Relaxed structures from a DFT study of interstitial He at the C core of the 90° Shockley partial in SiC (F-43m)

They can include metastable forms and reference structures, such as a clean host or a free molecule. Learned potentials proposed many of the starting structures, and made any amorphous part.

The defect in the dipole's cell (C288HeSi288, charge +2), relaxed in r2SCAN:
577
Lattice="15.0888 -15.1411 0.0158 16.9147 15.1411 -0.0209 0 0 12.3218" pbc="T T T"
Si 13.839 -9.779 0.008
C 8.446 -7.882 0.015
C 13.826 -7.884 0.006
Si 15.609 -7.256 0.006
C 15.643 -5.365 0.005
C 20.931 -5.379 0.007
Si 22.706 -4.78 0.022
Si 6.604 -4.707 0.011
Si 12.09 -4.722 0.003
Si 17.43 -4.737 0.003
C 22.759 -2.895 0.022
C 27.856 -2.92 0.006
C 6.531 -2.808 0.006
C 12.186 -2.825 0.003
C 17.528 -2.848 0.001
Si 2.884 -2.204 0.008
Si 14.028 -2.203 0.004
C 2.64 -0.311 0.022
C 14.275 -0.316 0.005
Si 6.047 0.373 0.027
C 16.269 2.21 -0.003
C 27.277 2.154 0.001
Si 18.076 2.843 -0.007
Si 29.05 2.828 -0.009
Si 12.825 2.903 -0.001
C 18.152 4.733 -0.001
C 23.55 4.695 0.025
C 12.864 4.764 0.005
Si 25.358 5.332 0.001
Si 14.632 5.38 0.002
Si 19.95 5.353 0.002
C 9.343 7.244 -0.002
C 14.638 7.254 0.005
C 19.968 7.253 0
Si 11.108 7.856 0.019
Si 16.404 7.887 -0.002
Si 21.757 7.883 0.005
C 11.086 9.716 0.047
C 16.369 9.774 -0.006
C 21.735 9.788 -0.005
Si 12.834 10.354 0.005
Si 18.133 10.406 -0.009
C 18.041 12.298 -0.017
Si 10.931 0.505 0.111
Si 23.546 2.788 0.06
Si 24.537 -2.317 0.171
C 25.109 -0.493 0.619
Si 8.785 0.517 1.2
C 26.616 -0.503 1.321
C 13.061 -12.937 1.544
Si 14.819 -12.294 1.548
C 14.743 -10.407 1.548
C 20.035 -10.366 1.533
Si 16.508 -9.769 1.547
C 11.132 -7.889 1.547
C 16.494 -7.885 1.545
C 21.779 -7.88 1.54
Si 12.931 -7.258 1.548
Si 18.263 -7.249 1.545
C 12.965 -5.355 1.548
C 18.292 -5.37 1.544
C 7.552 -5.303 1.547
Si 20.068 -4.753 1.546
Si 9.367 -4.674 1.512
Si 14.771 -4.734 1.547
C 20.146 -2.871 1.539
C 14.871 -2.839 1.548
C 9.405 -2.736 1.46
Si 11.323 -2.166 1.528
Si 16.69 -2.208 1.541
C 22.157 -0.385 1.49
C 16.916 -0.32 1.528
Si 18.74 0.311 1.506
Si 30.184 0.312 1.509
C 3.267 2.229 1.533
C 13.638 2.222 1.54
C 18.948 2.198 1.529
C 8.448 2.319 1.474
Si 26.271 2.721 1.547
Si 20.787 2.806 1.531
Si 4.982 2.913 1.515
Si 15.424 2.854 1.539
Si 10.203 2.954 1.531
C 15.493 4.737 1.541
C 20.844 4.711 1.542
C 26.246 4.663 1.536
C 10.219 4.795 1.54
Si 6.698 5.41 1.511
Si 11.992 5.386 1.545
Si 17.276 5.368 1.539
C 17.292 7.258 1.539
C 22.668 7.252 1.548
Si 13.752 7.874 1.547
Si 19.073 7.888 1.539
C 13.72 9.749 1.548
C 19.046 9.785 1.534
Si 15.469 10.394 1.535
Si 20.824 10.423 1.534
C 15.381 12.28 1.523
Si 17.119 12.927 1.521
C 16.908 14.819 1.514
Si 11.133 -9.808 1.55
Si 23.55 -7.287 1.551
Si 7.546 -7.24 1.558
C 23.546 -5.443 1.559
Si 25.297 -4.835 1.625
C 3.832 -2.817 1.554
Si 21.922 -2.272 1.552
Si 26.979 -2.335 1.558
Si 5.613 -2.159 1.567
C 5.341 -0.266 1.609
C 11.713 -0.297 1.586
Si 3.475 0.348 1.56
Si 13.488 0.339 1.554
C 24.379 2.105 1.649
Si 22.652 5.328 1.568
C 11.991 7.244 1.556
C 25.271 -2.993 1.717
Si 23.93 0.218 1.89
C 9.085 -0.28 2.931
Si 8.591 -2.123 3.034
C 29.294 -0.338 3.01
Si 21.334 0.265 3.019
Si 27.414 0.261 2.962
Si 7.582 2.96 3.023
C 7.582 4.803 3.047
C 15.723 -12.927 3.087
Si 17.466 -12.28 3.09
C 12.054 -10.424 3.087
C 17.4 -10.401 3.087
Si 13.836 -9.784 3.086
Si 19.15 -9.755 3.082
C 8.444 -7.889 3.095
C 13.826 -7.888 3.086
C 19.135 -7.888 3.084
Si 15.609 -7.257 3.085
Si 20.898 -7.27 3.082
Si 10.238 -7.24 3.084
C 15.645 -5.367 3.085
C 20.905 -5.415 3.085
C 10.257 -5.307 3.073
Si 22.672 -4.843 3.092
Si 6.654 -4.653 3.093
Si 12.08 -4.712 3.087
Si 17.432 -4.737 3.083
C 22.677 -3.019 3.089
C 27.859 -2.907 3.104
C 12.157 -2.807 3.095
C 17.53 -2.849 3.081
C 6.651 -2.676 3.091
Si 2.875 -2.205 3.087
Si 14.018 -2.198 3.09
Si 19.323 -2.225 3.077
C 2.641 -0.31 3.087
C 14.273 -0.311 3.106
C 19.534 -0.337 3.057
Si 0.829 0.325 3.07
Si 16.093 0.326 3.083
Si 10.865 0.36 3.103
C 11.013 2.241 3.065
C 16.275 2.211 3.078
C 21.652 2.155 3.093
C 27.249 2.16 3.061
C 5.831 2.345 3.067
Si 18.082 2.842 3.074
Si 29.037 2.817 3.058
Si 12.792 2.863 3.078
C 12.846 4.737 3.084
C 18.157 4.735 3.077
C 23.546 4.679 3.126
Si 25.353 5.321 3.084
Si 9.346 5.408 3.076
Si 14.621 5.366 3.082
Si 19.956 5.357 3.082
C 14.632 7.245 3.084
C 9.341 7.255 3.083
C 19.978 7.263 3.079
Si 11.111 7.851 3.102
Si 16.4 7.882 3.08
Si 21.773 7.899 3.084
C 11.096 9.7 3.129
C 16.366 9.77 3.076
C 21.766 9.826 3.075
Si 12.833 10.357 3.095
Si 18.129 10.403 3.072
C 18.036 12.295 3.063
Si 14.474 12.914 3.055
Si 5.994 0.506 3.186
Si 23.53 2.753 3.18
Si 24.36 -2.351 3.269
C 23.844 -0.517 3.738
Si 8.13 0.522 4.286
C 22.3 -0.502 4.406
C 26.741 -0.383 4.546
C 13.046 -12.94 4.62
Si 14.812 -12.299 4.625
C 14.739 -10.41 4.628
C 20.035 -10.364 4.63
Si 11.151 -9.786 4.628
Si 16.505 -9.772 4.627
C 11.142 -7.876 4.623
C 16.491 -7.888 4.626
C 21.781 -7.878 4.623
Si 12.936 -7.252 4.625
Si 18.26 -7.253 4.623
Si 23.55 -7.278 4.639
Si 7.545 -7.243 4.636
C 12.97 -5.353 4.623
C 18.288 -5.376 4.624
C 23.548 -5.427 4.645
C 7.552 -5.307 4.633
Si 20.062 -4.765 4.624
Si 9.365 -4.677 4.626
Si 14.775 -4.733 4.624
C 20.134 -2.893 4.621
C 3.819 -2.831 4.622
C 14.878 -2.841 4.624
C 9.401 -2.739 4.627
Si 21.907 -2.329 4.611
Si 26.966 -2.274 4.631
Si 5.589 -2.164 4.627
Si 16.694 -2.207 4.621
C 16.922 -0.32 4.62
Si 3.429 0.346 4.636
Si 13.439 0.344 4.645
Si 18.734 0.315 4.603
Si 30.16 0.309 4.568
C 3.263 2.23 4.618
C 13.629 2.222 4.621
C 18.942 2.204 4.616
C 8.438 2.322 4.56
Si 20.773 2.817 4.619
Si 26.342 2.803 4.633
Si 4.982 2.916 4.623
Si 10.197 2.916 4.599
Si 15.422 2.851 4.617
C 15.491 4.735 4.621
C 20.838 4.718 4.625
C 26.282 4.708 4.619
C 10.216 4.771 4.611
Si 22.648 5.335 4.647
Si 6.7 5.409 4.598
Si 11.987 5.377 4.626
Si 17.276 5.366 4.618
C 11.989 7.238 4.638
C 17.292 7.255 4.619
C 22.666 7.255 4.629
Si 13.752 7.869 4.627
Si 19.073 7.884 4.619
C 13.722 9.74 4.628
C 19.043 9.78 4.612
Si 15.468 10.395 4.615
Si 20.82 10.415 4.613
C 15.379 12.285 4.601
Si 17.118 12.929 4.6
C 16.902 14.822 4.581
Si 25.305 -4.824 4.684
C 25.283 -2.974 4.741
Si 11.293 -2.166 4.652
C 5.206 -0.288 4.675
C 11.569 -0.275 4.692
C 24.559 2.139 4.737
Si 24.993 0.257 4.956
C 7.829 -0.29 6.001
Si 21.512 0.259 6.046
Si 8.326 -2.157 6.107
C 19.626 -0.339 6.102
C 29.372 -0.341 6.123
Si 27.574 0.261 6.079
C 21.688 2.156 6.135
C 5.877 2.257 6.148
Si 7.586 2.946 6.111
C 7.581 4.793 6.132
C 18.042 12.298 6.144
Si 14.478 12.906 6.142
C 15.718 -12.927 6.167
Si 17.462 -12.279 6.171
C 12.058 -10.417 6.169
C 17.4 -10.397 6.168
Si 13.839 -9.779 6.169
Si 19.15 -9.739 6.164
C 8.445 -7.886 6.176
C 13.826 -7.884 6.167
C 19.141 -7.869 6.164
Si 15.61 -7.255 6.167
Si 10.242 -7.248 6.165
Si 20.909 -7.25 6.164
C 15.645 -5.364 6.166
C 20.93 -5.38 6.168
C 10.272 -5.332 6.154
Si 22.704 -4.784 6.183
Si 6.604 -4.707 6.171
Si 12.09 -4.723 6.164
Si 17.433 -4.735 6.164
C 22.755 -2.9 6.184
C 27.852 -2.917 6.168
C 6.531 -2.808 6.167
C 12.187 -2.825 6.164
C 17.535 -2.845 6.161
Si 2.885 -2.204 6.169
Si 14.029 -2.203 6.164
Si 19.336 -2.221 6.153
C 2.64 -0.311 6.182
C 14.276 -0.316 6.166
Si 0.819 0.325 6.156
Si 16.086 0.325 6.153
Si 6.047 0.373 6.188
C 16.271 2.211 6.158
C 27.274 2.155 6.163
C 11.06 2.342 6.155
Si 18.078 2.843 6.154
Si 23.545 2.752 6.223
Si 29.048 2.828 6.151
Si 12.824 2.904 6.16
C 18.152 4.733 6.16
C 23.55 4.679 6.187
C 12.864 4.764 6.166
Si 25.353 5.324 6.163
Si 9.347 5.395 6.15
Si 14.631 5.38 6.162
Si 19.951 5.352 6.164
C 9.343 7.244 6.159
C 14.638 7.254 6.166
C 19.968 7.252 6.161
Si 11.108 7.856 6.181
Si 16.404 7.887 6.159
Si 21.758 7.881 6.166
C 11.086 9.716 6.209
C 16.369 9.774 6.155
C 21.735 9.787 6.156
Si 12.833 10.356 6.166
Si 18.133 10.406 6.152
Si 24.527 -2.323 6.333
Si 10.931 0.506 6.272
C 25.062 -0.499 6.771
Si 8.786 0.517 7.36
C 26.6 -0.494 7.476
C 9.405 -2.736 7.62
C 22.17 -0.382 7.646
C 8.447 2.319 7.635
C 13.063 -12.936 7.703
Si 14.82 -12.293 7.708
C 14.744 -10.406 7.708
C 20.035 -10.366 7.693
Si 11.134 -9.808 7.711
Si 16.508 -9.769 7.708
C 11.133 -7.889 7.708
C 16.494 -7.884 7.706
C 21.779 -7.88 7.701
Si 12.932 -7.257 7.709
Si 23.55 -7.289 7.712
Si 7.546 -7.24 7.718
Si 18.264 -7.249 7.705
C 12.966 -5.354 7.709
C 18.293 -5.369 7.705
C 23.546 -5.445 7.719
C 7.552 -5.303 7.707
Si 20.069 -4.752 7.707
Si 9.367 -4.674 7.673
Si 14.772 -4.733 7.707
C 20.148 -2.869 7.701
C 3.832 -2.817 7.714
C 14.873 -2.838 7.708
Si 21.926 -2.272 7.714
Si 26.971 -2.33 7.715
Si 5.613 -2.16 7.727
Si 11.324 -2.166 7.689
Si 16.693 -2.207 7.7
C 11.713 -0.297 7.747
C 16.924 -0.319 7.685
Si 3.475 0.348 7.72
Si 13.488 0.34 7.714
Si 18.754 0.311 7.657
Si 30.186 0.313 7.666
C 3.267 2.229 7.694
C 13.638 2.222 7.701
C 18.955 2.199 7.687
Si 26.274 2.723 7.71
Si 20.796 2.803 7.693
Si 4.983 2.912 7.676
Si 15.424 2.854 7.699
Si 10.203 2.954 7.692
C 15.493 4.737 7.702
C 20.846 4.708 7.702
C 26.247 4.664 7.698
C 10.219 4.795 7.701
Si 22.655 5.324 7.726
Si 6.698 5.41 7.672
Si 11.992 5.386 7.706
Si 17.276 5.369 7.7
C 11.991 7.244 7.717
C 22.669 7.249 7.708
C 17.292 7.258 7.7
Si 13.752 7.874 7.707
Si 19.073 7.888 7.699
C 13.72 9.749 7.708
C 19.046 9.785 7.695
Si 15.469 10.394 7.696
Si 20.824 10.423 7.694
C 15.381 12.28 7.682
Si 17.119 12.927 7.681
C 16.908 14.82 7.673
Si 25.296 -4.835 7.787
C 5.341 -0.266 7.769
C 24.386 2.106 7.814
C 25.267 -2.992 7.878
Si 23.918 0.231 8.035
C 9.085 -0.28 9.092
Si 27.422 0.264 9.114
C 15.723 -12.927 9.248
C 12.057 -10.423 9.248
C 17.4 -10.401 9.248
Si 13.838 -9.783 9.247
Si 19.151 -9.755 9.243
C 13.827 -7.888 9.247
C 19.135 -7.887 9.245
Si 15.61 -7.257 9.246
Si 20.898 -7.269 9.243
Si 10.239 -7.238 9.245
C 15.645 -5.367 9.246
C 20.906 -5.415 9.247
C 10.257 -5.305 9.234
Si 12.081 -4.711 9.248
Si 17.432 -4.736 9.244
C 22.679 -3.022 9.249
C 17.53 -2.849 9.241
Si 2.875 -2.205 9.247
Si 14.018 -2.198 9.249
Si 19.322 -2.224 9.238
Si 8.591 -2.123 9.195
C 2.641 -0.31 9.247
C 19.531 -0.336 9.216
C 29.298 -0.338 9.166
Si 0.829 0.325 9.229
Si 16.095 0.326 9.239
Si 21.33 0.266 9.172
C 11.013 2.241 9.226
C 16.276 2.211 9.236
C 27.256 2.163 9.22
C 5.831 2.345 9.228
Si 18.083 2.841 9.231
Si 29.041 2.819 9.217
Si 12.792 2.863 9.238
Si 7.582 2.96 9.184
C 12.846 4.737 9.245
C 18.157 4.734 9.237
C 7.582 4.803 9.208
Si 25.356 5.325 9.246
Si 9.346 5.408 9.237
Si 14.621 5.366 9.242
Si 19.957 5.357 9.24
C 14.632 7.245 9.245
C 9.341 7.255 9.244
C 19.978 7.263 9.238
Si 16.4 7.882 9.24
Si 21.773 7.899 9.243
C 16.366 9.77 9.236
C 21.766 9.826 9.235
Si 18.129 10.403 9.233
C 18.036 12.295 9.223
Si 14.475 12.914 9.213
Si 17.466 -12.28 9.251
C 8.445 -7.886 9.256
Si 22.674 -4.845 9.252
Si 6.654 -4.653 9.253
C 27.859 -2.906 9.259
C 12.157 -2.806 9.255
C 6.651 -2.676 9.252
C 14.274 -0.311 9.264
Si 10.865 0.36 9.263
Si 5.994 0.506 9.346
C 21.657 2.155 9.257
Si 23.542 2.757 9.345
C 23.548 4.682 9.287
Si 11.111 7.851 9.263
C 11.096 9.701 9.29
Si 12.834 10.357 9.253
Si 24.357 -2.344 9.433
C 23.836 -0.509 9.912
Si 8.131 0.522 10.448
C 22.262 -0.518 10.553
C 26.77 -0.392 10.698
Si 30.163 0.309 10.727
C 8.438 2.322 10.721
C 16.904 14.822 10.741
C 13.047 -12.94 10.78
Si 14.813 -12.299 10.786
C 14.74 -10.41 10.789
C 20.035 -10.364 10.791
Si 11.156 -9.78 10.789
Si 16.505 -9.772 10.788
C 11.145 -7.872 10.784
C 16.491 -7.888 10.787
C 21.781 -7.878 10.784
Si 12.938 -7.25 10.786
Si 18.26 -7.254 10.784
Si 23.551 -7.278 10.8
Si 7.546 -7.24 10.796
C 12.971 -5.352 10.783
C 18.287 -5.377 10.786
C 23.549 -5.427 10.806
C 7.552 -5.305 10.793
Si 20.061 -4.767 10.785
Si 25.306 -4.823 10.844
Si 9.365 -4.676 10.787
Si 14.775 -4.733 10.785
C 20.129 -2.895 10.783
C 3.819 -2.83 10.783
C 14.876 -2.841 10.784
C 9.401 -2.738 10.788
Si 21.902 -2.335 10.768
Si 26.973 -2.281 10.789
Si 5.59 -2.164 10.787
Si 11.293 -2.165 10.812
Si 16.691 -2.208 10.781
C 5.207 -0.288 10.836
C 16.915 -0.32 10.778
Si 3.429 0.346 10.797
Si 13.44 0.344 10.805
Si 18.721 0.316 10.757
C 3.263 2.23 10.779
C 13.63 2.222 10.781
C 18.937 2.203 10.775
Si 20.768 2.82 10.779
Si 26.353 2.817 10.791
Si 4.982 2.916 10.784
Si 10.197 2.916 10.76
Si 15.423 2.85 10.777
C 15.492 4.735 10.781
C 20.838 4.721 10.784
C 26.29 4.718 10.78
C 10.216 4.771 10.772
Si 22.646 5.341 10.804
Si 6.701 5.409 10.759
Si 11.987 5.377 10.787
Si 17.276 5.365 10.779
C 11.99 7.238 10.799
C 17.292 7.255 10.779
C 22.665 7.259 10.789
Si 13.752 7.869 10.787
Si 19.073 7.884 10.779
C 13.722 9.741 10.787
C 19.043 9.78 10.773
Si 15.468 10.395 10.775
Si 20.82 10.415 10.773
C 15.38 12.285 10.761
Si 17.119 12.928 10.76
C 25.287 -2.973 10.9
C 11.57 -0.275 10.852
C 24.586 2.16 10.892
Si 25.055 0.256 11.095
He 23.379 0.631 12.096
C 7.829 -0.29 12.162
Si 21.426 0.246 12.218
Si 27.586 0.259 12.244
C 15.718 -12.927 12.328
Si 17.461 -12.28 12.332
C 12.059 -10.416 12.331
C 17.4 -10.397 12.329
Si 19.15 -9.739 12.325
C 19.141 -7.869 12.325
Si 10.244 -7.246 12.326
Si 20.91 -7.249 12.325
C 10.272 -5.33 12.315
Si 8.326 -2.157 12.268
Si 19.325 -2.23 12.315
C 19.588 -0.345 12.269
C 29.38 -0.342 12.284
Si 0.818 0.325 12.318
Si 16.083 0.324 12.314
C 21.664 2.163 12.297
C 5.877 2.258 12.309
C 11.06 2.342 12.316
Si 7.586 2.946 12.272
C 7.581 4.793 12.293
Si 9.347 5.395 12.311
Si 14.481 12.905 12.303
